Calculated properties

At the hybrid DFT (HSE06) level, Ba6CaNi2W3O18 (P-3m1) shows a theoretical band gap of 4.44 eV.